First-principles data

| crystal | space group | case | method | result |
|---|---|---|---|---|
| Cd₂MgLi₃Te₃Br₃ (010) | Pmn2₁ | - | r²SCAN | surface energy σ 0.15 J m⁻² |
| Au₁₀Pd₂Zr₃₃C₃₀ | P3 | - | r²SCAN | mean atomic volume 14.2 Å^3/atom |
| Ta₃Hf₂Cd₄Mg₄La₃O₂₄ | P1 | - | HSEsol | calculated Eg^dir 4.82 eV; density 7.75 g cm⁻³; energy above the lowest-energy combination of other phases 58 meV atom⁻¹ |
| Mo₂W₂Mg₃N₈H₂ (0001) | P-3m1 | - | r2SCAN+rVV10 | semilocal ionisation potential IP = E_vac − EV 1.47 eV; E_vac − E_CBM (semilocal DFT) 0.84 eV |
| Al₂Ti₃N₂ (0001) | R-3m | - | r2SCAN+rVV10 | surface energy σ 1.25 J m⁻² |
| PdNiTi₆ | Pm-3 | - | r²SCAN | mean atomic volume 15.5 Å^3/atom |
| Ba2MgS3 | Pnma | (111) surface | r2SCAN+rVV10 | surface energy σ 0.77 J m⁻² |
| Pa₂BaO₆ | Pnma | - | r²SCAN | shear modulus G 44 GPa; modulus of elasticity 115 GPa |